Simulation summary

| Compound | Space group | Case | measured | Functional | Remark | Result |
|---|---|---|---|---|---|---|
| trigonal Mg$_2$Pb$_2$SSe$_3$ | P3m1, trigonal | with the lattice vectors of Pb$_2$Cd$_2$SSe$_3$ | - | GLLB-SC | - | hole mass (harmonic mean over directions) 0.710 m_e |
| C2H12Ga2N2 | P21/c | - | - | r2SCAN+D3(BJ) | doubtful | lattice constant c 10.80 Å; β of the conventional cell 116.3 ° |
| tetragonal V$_7$Ta | I4/mmm, tetragonal | - | - | PET-MAD-S 1.6 (machine-learned potential) | - | lowest optical phonon at the zone centre (negative if imaginary) 119.6 cm⁻¹ |
| rock-salt PbS | - | - | smallest direct gap = 0.41 eV (rocksalt, 300 K, direct) | PBEsol+SOC | doubtful: the gap is so narrow that the bands may be crossed or inverted | calculated smallest direct gap 0.122 eV |
| Mg2Ti3GaO8 | R-3m | - | - | optPBE-vdW | - | density of states within about 0.4 eV of the Fermi level 0.460 states/eV per atom; spin polarisation near the Fermi level 43.86 %; largest spin moment on one atom 0.740 μB |
| cubic IrMoNb$_2$ | Fm$\bar{3}$m, cubic | - | - | HSE06 | - | density of states within about 0.2 eV of the Fermi level 0.587 states/eV per atom; mean Fermi velocity 4.827 10⁵ m/s; shear modulus (Hill average) 115.2 GPa; Young's modulus (Hill average) 301.9 GPa; elastic constant C11 433.2 GPa; elastic constant C12 180.0 GPa |
| trigonal Al$_2$Ca$_2$Te$_5$ | P$\bar{3}$m1, trigonal | - | - | PBEsol+D3(BJ) | - | hole mass (harmonic mean over directions) 0.415 m_e |
| tetragonal SnZn$_2$Rh$_4$Fe | P4/mmm, tetragonal | - | - | LDA | without LO-TO splitting | highest zone-center phonon frequency 258 cm-1 |
| C12H12S4 | P21/c | at 2 GPa | - | DD-RSH-CAM | - | calculated smallest direct gap 2.933 eV |
| cubic GaRuMnNb | F$\bar{4}$3m, cubic | - | - | r2SCAN+rVV10 | doubtful | lowest optical phonon at the zone centre (negative if imaginary) 142.3 cm⁻¹ |
| rhombohedral CdSiF$_6$ | R$\bar{3}$, rhombohedral | - | - | HSE06 | doubtful: it includes the strain energy of another functional's geometry | formation energy -2.96 eV/atom |
| SrPdS2O | Cmcm | - | - | vdW-DF3-opt2 | - | calculated band gap 0.00 eV |